{"compound": "hexagonal La3CuTiS7", "space_group": "P6_3, hexagonal", "method": "r²SCAN", "bulk modulus B [GPa]": 64}